a-Ga-Zn-O (cation ratio Ga:Zn = 1:2), Zn atom (bonded to 4 O at 1.95 to 2.11 Å), pristine, quenched model 5 / LAK on r²SCAN geometries (remark: such values missed their lab check; a learned potential made the glass) / zinc-67 quadrupolar coupling C_Q: 19.9 MHz
a-In-Zn-O (cation ratio In:Zn = 1:2), Zn atom (bonded to 5 O; to 4 O without the defect; 3.60 Å from the defect) at an O vacancy holding one H (charge +1; as H on metal; the missing O was bonded to 1 In and 3 Zn; nearest metals Zn at 1.9 Å, Zn at 1.9 Å, In at 2.4 Å, Zn at 2.8 Å and In at 3.0 Å) / HSE06 on r²SCAN geometries (remark: such values missed their lab check; a learned potential made the glass; includes a lasting rearrangement of the glass) / zinc-67 quadrupolar coupling C_Q: 17.8 MHz